DFT results

With rev-vdW-DF2, we obtain for the band of the wag of AsH2 bonded to Si (one mode per cell) at the reacting site after the step AsH3(g) → AsH2* + H* (at the two atoms of one dimer (bare Si and bare Si)) on clean Si(001)-2×1 (2.4 nm² cell) (remark: not checked against measurements; the product may have lower forms) an infrared intensity (per cell, field normal to the surface) of 4.7 km/mol. With DFT (PBEsol), we obtain for the band of the rock of CH3 bonded to C (mixed with the rock of CH3 bonded to N; the highest in wavenumber of 4 such; 3 modes per cell) at the reacting site after the step Ge-H* + Hf(NEtMe)4 → Ge-Hf(NEtMe)3* + HNEtMe on Ge(100)-(2×1):H with one H bonded to each Ge of every dimer (lateral cell size 1.3 nm²) (remark: not checked against measurements; the product may have lower forms) an infrared intensity (per cell, field normal to the surface) of 0.9 km/mol. Calculations on the band of the Al-F stretch of F bonded to Al (the lower in wavenumber of 2 such; 2 modes per cell) on non-crystalline Al$_2$O$_3$ with fluorine at an areal density of 7.2 atoms/nm² (lateral cell size 1.1 nm²) with rev-vdW-DF2 (remark: not checked against measurements; one small patch, and a learned potential made the glass) yield an infrared intensity (per cell, field normal to the surface) of 40 km/mol. With DFT (PBEsol), we obtain for the band of the bend of OH bonded to Si (mixed with the bend of CH bonded to two C and Ru; 2 modes per cell) at the reacting site after the step O-H* + Ru(EtCp)(dmpd) → O-Ru(EtCp)* + Hdmpd (dmpd = 2,4-dimethylpentadienyl) on α-cristobalite SiO$_2$(101) surface with 4.9 single silanol groups per nm² (lateral cell size 1.6 nm²) (remark: not checked against measurements; the product may have lower forms) an infrared intensity (per cell, field normal to the surface) of 36 km/mol. Calculations on the band of the symmetric N-H stretch of weakly hydrogen-bonded NH2 bonded to Si (3 modes per cell) at the reacting site after the step N-H* + SiMe3(NMe2) → N-SiMe2(NMe2)* + CH4 on β-Si3N4(0001) with 6.0 NH2 and 6.0 NH per nm² (1.5 nm² cell) with DFT (PBEsol) (remark: not checked against measurements; the product may have lower forms; rough, from few k-points) yield an infrared intensity (per cell, summed over both in-plane directions) of 490 km/mol.